DFT results

polar orthorhombic ZrO2 with Ti substituting for 6.25% of the cations, (001) film, -3% biaxial strain, Zr30Ti2O64 SQS cell, single domain, axis 1 = long axis, axis 3 ∥ P (fluorite reference); DFT-LDA (remark: not checked against measurements); C44: 88 GPa; C55: 106 GPa; C66: 156 GPa
polar orthorhombic (Pca21) HfO2 with Ba on 6.25% of the cation sites and compensating vacancies on 3.12% of the O sites, 0 GPa, Hf30Ba2O62 quasirandom supercell, single configuration, single domain, 1-axis on the long axis, 3-axis on the polarization vector as defined from cubic fluorite; DFT-LDA (remark: not checked against measurements); C44: 91 GPa; C55: 87 GPa; C66: 114 GPa
ZrO2 (polar orthorhombic, Pca2_1) co-doped with La on 6.25% and Ce on 3.12% of cation sites, with charge-compensating vacancies on 1.56% of the O sublattice, 0 GPa, Zr29La2CeO63 quasirandom supercell, single configuration, single domain, 1-axis on the long axis, 3-axis on the polarization vector as defined from cubic fluorite; HSE06 hybrid DFT (remark: not checked against measurements); C44: 80 GPa; C55: 64 GPa; C66: 99 GPa
polar orthorhombic (Pca21) Hf0.5Zr0.5O2 with Si on 9.38% of the cation sites, stress-free, one quasi-random Zr15Hf14Si3O64 cell, single domain, axis 1 the long one and 3 along the polarization as counted from fluorite; r2SCAN+rVV10 (remark: not checked against measurements); C44: 72 GPa; C55: 45 GPa; C66: 90 GPa
polar orthorhombic (Pca21) ZrO2 with Mg on 3.12% of the cation sites and Nb on 6.25% of the cation sites, 0 GPa, Zr29Nb2MgO64 quasirandom supercell, single configuration, single domain, 1-axis on the long axis, 3-axis on the polarization vector as defined from cubic fluorite; r2SCAN+rVV10 (remark: not checked against measurements); C44: 85 GPa; C55: 85 GPa; C66: 121 GPa
polar orthorhombic (Pca21) Hf0.5Zr0.5O2 with Ba on 6.25% of the cation sites and compensating vacancies on 3.12% of the O sites, (001) film, -2% biaxial strain, Hf15Zr15Ba2O62 SQS cell, single domain, axis 1 = long axis, axis 3 ∥ P (fluorite reference); r2SCAN+rVV10 (remark: not checked against measurements); C44: 90 GPa; C55: 90 GPa; C66: 123 GPa
polar orthorhombic (Pca21) HfO2 with La on 12.5% of the cation sites and compensating vacancies on 3.12% of the O sites, 0 GPa, Hf28La4O62 quasirandom supercell, single configuration, single domain, 1-axis on the long axis, 3-axis on the polarization vector as defined from cubic fluorite; HSE06 hybrid DFT (remark: not checked against measurements; the polar phase is strongly distorted); C44: 69 GPa; C55: 46 GPa; C66: 84 GPa
polar orthorhombic (Pca21) HfO2 with Y on 12.5% of the cation sites and Ta on 12.5% of the cation sites, 0 GPa, Hf24Y4Ta4O64 quasirandom supercell, single configuration, single domain, 1-axis on the long axis, 3-axis on the polarization vector as defined from cubic fluorite; HSE06 hybrid DFT (remark: not checked against measurements); C44: 93 GPa; C55: 80 GPa; C66: 124 GPa